compound; space group; system; functional; remark; result
Rh(CO)2 adsorbate on the RhAl(110) slab with mixed Al–Rh termination and a pre-existing adlayer of 5.9 Al(CH3) units per nm²; -; cell cross-section 1.01 nm^2; optB88-vdW//rev-vdW-DF2; the same calculation in rev-vdW-DF2 missed its lab check on clean surfaces; "energy of formation from Rh(s), CH4(g), H2O(g) and H2(g) 1.93 eV; adsorption energy relative to that on the clean surface (positive = destabilized) -0.14 eV"
wurtzite aluminum nitride; -; iridium replacing aluminum, defect charge -2, total spin 1, approximate point group C3v; r2SCAN on HSE06 geometries; -; "total spin-up minus spin-down population of the Al atoms 0.17 electrons; total spin-up minus spin-down population of the Ir atoms 1.27 electrons; total spin-up minus spin-down population of the N atoms 0.56 electrons"
polar o-phase HfO2 (Pca2_1) doped with Sr on 3.12% of cation sites, with 1.56% of the O sites vacant for charge compensation and a further 3.12% vacant uncompensated; -; stress-free, one Hf31SrO61 SQS, homogeneous ferroelectric reversal, oxygen shifting across the cation planes via the Pbcm phase; r2SCAN+rVV10; -; "saddle-point volume per cation site 32.25 Å³; theoretical Eg (at the transition state) 1.59 eV"
reaction Al(CH3)* → Al* + CH3* on Al-terminated Al3Ta(110) precovered with 17.2 Al per nm²; -; cell cross-section 1.4 nm^2; r2SCAN+rVV10//rev-vdW-DF2; "the same calculation in rev-vdW-DF2 missed its lab check on clean surfaces' barriers; the saddle has no imaginary mode on a rigid slab"; "forward activation barrier from the adsorbed reactant 0.90 eV; transition-state energy relative to that on the clean surface, both referenced to the gas phase 0.01 eV"
amorphous gallium zinc oxide with an atomic Ga:Zn ratio of 1:2; -; "Ga atom (bonded to 4 O; 1.92 Å from the defect) at an O vacancy (charge +2; the missing O was bonded to 1 Ga and 2 Zn; nearest metals Zn at 1.8 Å, Ga at 1.9 Å, Zn at 2.2 Å, Ga at 3.1 Å and Zn at 3.4 Å)"; r2SCAN; "not checked against measurements; a learned potential made the glass; includes a lasting rearrangement of the glass; without the cell's charged background, about 0.2 eV higher per unit of positive charge; with the core hole its sign may differ"; "ΔEB(Ga 1s, initial state) with respect to the pristine-film Ga average 0.44 eV; change in the atom's initial-state Ga 1s binding energy on introducing the defect 0.30 eV"
clean (001) face of TiSi2 in the C54 structure; -; Ti atom (bonded to 4 O, and to 2 Si of the surface) of intact adsorbed Ti(OiPr)4, surface coverage 0.64 nm⁻²; r2SCAN ΔSCF on r2SCAN+rVV10 geometries; "not checked against measurements; the thin slab distorts; the surface is metastable, as it has a lower form; less sure for a transition metal in a compound"; "core-level Ti 2p3/2 binding-energy shift (relative to Ti bonded to 4 O in gaseous Ti(OiPr)4, after adding the adsorbate-free surface's work function) -3.25 eV; initial-state part of the Ti 2p3/2 shift (relative to Ti bonded to 4 O in gaseous Ti(OiPr)4, after adding the adsorbate-free surface's work function) 0.31 eV; final-state (screening) part of the Ti 2p3/2 shift (relative to Ti bonded to 4 O in gaseous Ti(OiPr)4, after adding the adsorbate-free surface's work function) -3.56 eV"
InN (space group P63mc) with 2.78% O occupancy of the N sites (8.9×10²⁰ O atoms per cm³); -; without spin-orbit coupling, periodic arrangement of neutral dopant atoms, undoped bulk r2SCAN cell dimensions; TASK on r2SCAN geometries; not checked against measurements; "doped-to-undoped band velocity ratio at the Fermi surface, corrected for supercell band folding 0.99; Bloch character of the unfolded band at the Fermi energy 98 %; O character of the band at the Fermi surface 1.6 %; percentage contribution of the replaced atom to the undoped band at the Fermi level 1.7 %"
β-phase Si3N4(0001) at coverages of 6.0 NH2 nm⁻² and 6.0 NH nm⁻²; -; reaction N-H* + SiHMe3 → N-SiMe3* + H2 (first ligand exchange), slab area 1.50 nm² per cell; rev-vdW-DF2//r2SCAN+rVV10; r2SCAN+rVV10 missed its lab check on barriers; "Ea (from the adsorbed state) 1.79 eV; ΔE‡ relative to separated reactants 1.45 eV; reverse activation barrier Ea,r with respect to the adsorbed products 2.21 eV; effective barrier with desorption included (largest climb from any state to a later one along the reaction path) 1.79 eV"
near-interface Si dangling bond with two Si and one Ge back-bonds at SiO2 on Si-strained Si0.75Ge0.25(110); -; 0.8 Å into the Si0.75Ge0.25 from interface 2, total charge 0, reaction: Si• + HF → Si-F + H; LC-ωPBE + transition-state theory with a kT/h prefactor; "one path at one site in one model; the released atom ends up bonded, not free; not checked against measurements"; "base-10 logarithm of the zero-point-corrected forward rate in s⁻¹ at 125 °C -4.9; base-10 logarithm of the zero-point-corrected forward rate in s⁻¹ at 400 °C 2.6; log10 of the backward rate constant in s⁻¹, including ZPE correction, at 125 °C -4.6; log10 of the backward rate constant in s⁻¹, including ZPE correction, at 400 °C 2.8"
SiHBr3(a) → SiBr3(a) + H(a) on the Si-terminated (110) face of Mo5Si3; -; -; harmonic transition-state theory on optB88-vdW//rev-vdW-DF2; "the same calculation in rev-vdW-DF2 missed its lab check on barriers; the saddle is mainly another motion than the bond's breaking"; "log10 of the forward rate coefficient in s⁻¹ at 200 °C 11.5; log10 of the forward rate coefficient in s⁻¹ at 300 °C 11.7; log10 of the forward rate coefficient in s⁻¹ at 400 °C 11.8; log₁₀(k_−1/s⁻¹), reverse step, per site with θ = 1 for each reacting adsorbate, T = 300 °C 1.2; log10 of the reactive sticking coefficient at 300 °C -0.2"
amorphous In-Zn oxide (In:Zn = 2:1); -; nearest metal to an H on metal at an O vacancy holding two H (charge 0); LAK ΔSCF on r2SCAN geometries; "not checked against measurements; a learned potential made the glass; some sites aren't minima in HSE06; some sites include a lasting rearrangement of the glass"; "In 3d XPS binding-energy shift from the element's average in the defect-free film (mean over 12 In-occupied sites) -0.07 eV; ΔEB(In 3d) relative to the In average in the defect-free film (minimum of 12 In sites) -0.59 eV; In 3d core-level binding energy shift relative to the In average in the defect-free film (maximum over 12 sites where the atom is In) 0.25 eV; 1-standard-deviation spread of the In 3d XPS chemical shift over the 12 sites at which that atom is indium 0.28 eV; mean In 3d binding-energy shift of the 6 sites coordinated by 4 O and 1 H, referenced to the mean for In in the defect-free film 0.07 eV; mean In 3d binding-energy shift of the 5 sites coordinated by 5 O and 1 H, referenced to the mean for In in the defect-free film -0.28 eV"
short-circuited capacitor of tetragonal P4mm PbTiO3(001) with Ni-terminated NiAl(001) electrodes; -; 16 cation planes thick, ending in TiO2 below and PbO above, CsCl-type NiAl strained to fit the film, abrupt single-domain model, polarized away from the top interface, planes counted from the interface that the polarization points away from; r2SCAN+rVV10; not checked against measurements; "average cation Bader charge in cation layer 1 1.34 e; average cation Bader charge in cation layer 2 2.31 e; average cation Bader charge in cation layer 3 1.43 e; average cation Bader charge in cation layer 4 2.31 e; average cation Bader charge in cation layer 5 1.44 e; average cation Bader charge in cation layer 6 2.31 e"
Ti at the Σ3 (111)[1-10] STGB of W (bcc); -; substitutional at W site, 2.87 solute atoms/nm²; LAK + Landauer transport; "the same calculation in r2SCAN missed its lab check on pure metals' clean boundaries; the solute hardly binds there; the solute's site lies off the boundary plane; the functionals differ widely on the added resistance; may not be converged"; "ΔγGB (specific resistance change from the clean GB) 0 fΩ m²; specific resistance 1.68 fΩ m²; mean electron reflection probability 55.3 %; Landauer conductance per unit area 0.3293 ×10¹⁵ S/m²"
β-gallium(III) oxide; C2/m, no. 12; titanium replacing gallium paired with an oxygen interstitial, charge 0, spin 1/2, on the Ga site with 6 O at a mean 2.00 Å, about C1 symmetry, nucleus: Ti with 7 O at 1.92 to 2.22 Å, part of the defect, 1.93 Å from the atom with the most spin; PBEsol on HSE06 geometries; "transition-metal guests' couplings missed their lab check; this charge is never the stable one"; "isotropic hyperfine parameter a for ⁴⁷Ti 4.38 MHz; axial component of the ⁴⁷Ti hyperfine tensor, (A∥ − a_iso)/2 -0.35 MHz"
second intermediate in the aqueous cleavage of the Ge-Ge bond of Ge(GeH3)(OH)2-GeH3 (a cluster model of germanium) by F⁻; -; "2 further explicit waters, etchant at 1 mol/L, associative path; at this point: with the bond broken and a new group on the center"; B3LYP-D4/C-PCM; -; "Ge–Ge(leaving group) distance 4.178 Å; length of the new Ge-F bond 1.807 Å; angle subtended at the central atom by the added group and the leaving group 98 degrees"
gas-phase dissociative ionization e⁻ + Ti(NHMe)(NMe2)3 → Ti(NHMe)(NMe2)2 + NMe2⁺ (rearranged) + 2 e⁻; -; -; ωB97M-V//ωB97X-D3(BJ); not checked against measurements; thermodynamic threshold (T = 0 K) 8.97 eV
thermal ALD of Ni2Si on Ni-terminated δ-Ni2Si(100) (axes b < a < c) from Ni(Me-amd)2, then SiH2Cl2; -; doses: 10 Pa for 2 s then 100 Pa for 10 s, with 5 s purges, Me-amd: N,N'-dimethylacetamidinate; a mean-field microkinetic model on rev-vdW-DF2 (worse than guessing on published processes); "this model missed its lab check; growth from the precursor alone may be false; the precursor already loosens a ligand as it lands; the model has no sink for the precursor's carbon, so any that stays limits growth; some by-products' volatility is assumed; by-products leave only because the model's crowding weakens their binding; unlimited, CVD-like growth from an endless supply of gas, off the film's composition"; "net Ni deposition per ALD cycle at 100 °C 600 atoms/nm²; net Si deposition per ALD cycle at 100 °C 610 atoms/nm²"
gaseous BF(NH2); -; name: amidofluoroboron; binary-encounter-Bethe (BEB) theory on G0W0 levels//ωB97X-D3(BJ); this method missed its lab check; peak total electron-impact ionisation cross-section 5.55 Å²
reaction 1/3 [CuI]3(g) + 1/8 Si2H6(g) → Cu(s) + 1/4 SiI4(g) + 3/8 H2(g); -; -; r2SCAN+rVV10//rev-vdW-DF2; this method missed its lab check, putting depositions too far uphill; "electronic contribution to the reaction energy -0.69 eV; Gibbs reaction energy at 200 °C, all gases at 1 bar each -0.67 eV; Gibbs reaction energy at 300 °C, all gases at 1 bar each -0.67 eV; Gibbs reaction energy at 400 °C, all gases at 1 bar each -0.67 eV"
RuCl4 on the (0001) surface of ruthenium precovered with 7.9 CO species per nm²; -; cell cross-section 1.02 nm^2; rev-vdW-DF2; -; "total net Bader charge summed over the adsorbate atoms -0.82 e; adsorbate-induced work function change -0.10 eV; top harmonic vibrational frequency of the adsorbed species 398 cm-1"
fcc Ir Σ5(001) twist GB with Si solute; -; substitutional at Ir site, 2.71 solute atoms/nm²; PBEsol with spin–orbit coupling + Landauer transport; "the same calculation in r2SCAN missed its lab check on pure metals' clean boundaries; may not be converged"; "ΔγGB (specific resistance change from the clean GB) 0.061 fΩ m²; specific resistance 0.672 fΩ m²; mean electron reflection probability 56.4 %; Landauer conductance per unit area 0.8386 ×10¹⁵ S/m²"
reaction SiH2I2* → SiHI2* + H* on Si-terminated IrSi(011) (axes b < a < c) precovered with 7.6 Si per nm²; -; cell cross-section 1.57 nm^2; RPBE//rev-vdW-DF2; the reactant is unbound in this method, so this means little; forward activation barrier from the adsorbed reactant 0.29 eV
ZB ZnS(110) at a coverage of 1 H2S per top-layer Zn (2/3 as H2S*, 1/3 as SH* + H*); -; "band of the S-H stretch of hydrogen-bonded SH2 bonded to Zn (the lower in wavenumber of 2 such; one mode per cell) at the reacting site after the step S-H* + MoO2Cl2 → S-MoO2Cl* + HCl, supercell cross-section 1.2 nm²"; r2SCAN+rVV10; the product may have lower forms; "mean bond distance of the stretching bonds 1.375 Å; axial component of the bond's Cartesian interatomic force constant 19.1 eV/Å²; length of the H···S hydrogen bond 2.32 Å"
anatase titania; -; nitrogen replacing oxygen, total magnetization (μB): 1 for q = +6, 0 for q = +5, metastable minimum for q = +5; HISS; "it has rearranged away from the named sites; one charge is never the lowest (negative U); an unsure charge correction; such barriers missed their lab check, and real ones can be far lower"; "electron capture barrier Eb (classical, CCD, initial charge state q = +6) 0.00 eV; activation barrier for capture of an electron at charge +6, Marcus model 0.01 eV"
polar Pca2₁ Hf0.5Zr0.5O2 with cation-site fractions of 6.25% Al and 6.25% Ta; -; film constrained in plane to the (001) net of the polar phase, biaxially strained by -2%, own lowest-energy orientation, alloy modeled by one Hf14Zr14Al2Ta2O64 SQS; r2SCAN; not checked against measurements; film energy relative to the polar orthorhombic phase (Pca2_1) film -10.8 meV per formula unit
amorphous In-Ga-Zn-O (In:Ga:Zn = 2:1:3); -; In atom (bonded to 5 O at 2.14 to 2.26 Å), defect-free, melt-quenched sample 4; LAK on r2SCAN geometries; "such values missed their lab check, which had only other elements; a learned potential made the glass"; ¹¹⁵In quadrupolar coupling constant C_Q -250 MHz
pristine Mo(110) slab; -; "band of the symmetric Mo-N stretch of N bonded to C and three Mo (mixed with the motion of the slab's own bonds; one mode per cell) at the reacting site after the step NMe2* → NMe* + CH3* (earlier: NMe2 is adsorbed alone), supercell cross-section 1.1 nm²"; r2SCAN+rVV10; "such values missed their lab check in r2SCAN+rVV10; the product may have lower forms"; "harmonic vibrational frequency 402 cm-1; vibrational wavenumber in the harmonic approximation with hydrogen exchanged for deuterium 382 cm-1"
α-cristobalite SiO2(101) with 4.9 single silanols per nm²; -; band of the torsion of OH bonded to Si (one mode per cell) at the reacting site before the step Hf-O-H* + SiH(NMe2)3 → Hf-O-SiH(NMe2)2* + HNMe2 (earlier: HfCl4 binds at O-H and loses Cl as HCl, then H2O replaces the grafted group's Cl with OH, releasing HCl (three times)), 1.6 nm² cell; PBEsol; such values missed their lab check in r2SCAN+rVV10; harmonic vibrational frequency 870 cm-1
Co-substituted Σ5 (210)[001] STGB (Al site) of CsCl-type NiAl; -; 2.73 solute atoms/nm²; PBEsol + Landauer transport; "the same calculation in r2SCAN missed its lab check on pure metals' clean boundaries; what a magnetic solute adds depends strongly on the functional; the functionals differ on the solute's moment; may not be converged"; "ΔγGB (specific resistance change from the clean GB) 0.255 fΩ m²; specific resistance 1.04 fΩ m²; mean electron reflection probability 51.5 %; Landauer conductance per unit area 0.4961 ×10¹⁵ S/m²"
loss of one O atom from adsorbed CH2C(O)CHC(CH)O to the Al/Ru-terminated RuAl(110) surface, leaving CH2CCHC(CH)O* and O*; -; -; rev-vdW-DF2; this method missed its lab check; forward activation barrier from the adsorbed reactant 0.85 eV
HfZrO4; Pc; Y on Zr's site next to a vacancy of O, polar orthorhombic phase, Hf and Zr in alternate (001) planes, charge +2, spin 1/2, on the O site with 1 Hf and 2 Zr at a mean 2.11 Å, about C1 symmetry; PBEsol on HSE06 geometries; -; "total spin-up minus spin-down population of the Hf atoms -0.02 electrons; total spin-up minus spin-down population of the O atoms 1.02 electrons; total spin-up minus spin-down population of the Y atoms 0.00 electrons; total spin-up minus spin-down population of the Zr atoms -0.01 electrons"
Al7BN8; Cm, no. 8; platinum replacing aluminum, chemically ordered alloy, 4b site, 4 N neighbors, mean bond length 1.90 Å; HSE06; "spin-orbit coupling matters here, and is left out; less sure for a partly filled d or f shell; a charge may not be stable; the host's gap may be too narrow"; "ε(-/2-) − Ev 3.32 eV; Ec − ε(-/2-) 1.73 eV; ε(2-/3-) − Ev 3.45 eV; Ec − ε(2-/3-) 1.60 eV"